First-principles data

crystal, space group, method, per-atom electron population of the occupied Y(4d) states, barycentre of the filled part of the Y 4d band referenced to the Fermi energy [eV], per-atom electron population of the occupied Au(5d) states, barycentre of the filled part of the Au 5d band referenced to the Fermi energy [eV], per-atom electron population of the occupied Zn(3d) states, barycentre of the filled part of the Zn 3d band referenced to the Fermi energy [eV]
rhombohedral Y4MgAuZn2, R-3m, DFT (r2SCAN), 2.4, -1.73, 9.5, -5.21, 9.9, -7.12